Calculations on In3La5O (#140) with r2SCAN yield a La-5d N(E_F) per eV per La atom of 0.60, a La-4f N(E_F) per eV per La atom of 0.056, an In-5s N(E_F) per eV per In atom of 0.013, an In-5p N(E_F) per eV per In atom of 0.33 and an O-2p N(E_F) per eV per O atom of 0.021.
With r2SCAN, we obtain for CoPt4 (I4/mmm) a shortest Co–Pt bond length of 2.63 Å and a nearest-neighbour spacing d(Pt–Pt) of 2.73 Å.
Calculations on Ti3PO2 (#164) with r2SCAN yield a L* value of 85, an a* coordinate in CIELAB color space of 0.00, a CIE 1976 b* coordinate of 8 and a CIE 1976 a,b chroma of 8.
With r²SCAN + spin-orbit coupling, we obtain for TaMn2Al5 (I4/mmm) a total spin magnetisation (μ₀M_spin) of 0.51 T.